r²SCAN+SOC gives a (101)-oriented surface of MoPt3Cu2 [P4/mmm] (8.0 Å film) a density of states within about 0.2 eV of the Fermi energy of 0.728 states/eV per atom.
MS1 predicts that yttrium substituting for strontium in SrZnSb2 [P4/nmm] (1 in 8) (remark: doubtful: it includes the strain energy of another functional's geometry) has an energy of substitution of 0.05 eV.
LDA predicts that the (100) surface of In3BiTe4 [I4/mmm] (15.6 Å film) has a workfunction of 4.60 eV.
r²SCAN+rVV10 predicts that a (11-20)-oriented surface of CaYTeSe [R3m] (6.3 Å film) has a calculated energy band gap of 0.00 eV.